CHCCHC(ads) → 2 CHC(ads) on Ru(0001) with 3.9 preadsorbed O atoms per nm², 1.02 nm² cell by rev-vdW-DF2 (remark: not checked against measurements) => reaction energy relative to isolated adsorbed species, without coadsorbate interactions 0.51 eV
clean Mo(110) surface, reaction AlMe3 → C3H8Al* + H* (by C-H scission; AlMe3 = trimethylaluminium), 1.12 nm² cell by optB88-vdW//r2SCAN+rVV10 (remark: not checked against measurements) => energy change from isolated reactants to adsorbed products, surface annealed -2.61 eV
a-SiO$_2$ with a surface OH coverage of 4.1 per nm², reaction O-H* + MoO2Cl2 → O-MoO2Cl* + HCl at a full inhibitor layer of 1,3-diisopropylimidazol-2-ylidene (bound by IiPr + H* → C9H17N2*; 0.7 per nm²), 1.45 nm² cell by optB88-vdW//r2SCAN+rVV10 (remark: not checked against measurements; one patch of a glass that a learned potential made; the slab has a lower form) => E(separated products) − E(separated reactants) -0.81 eV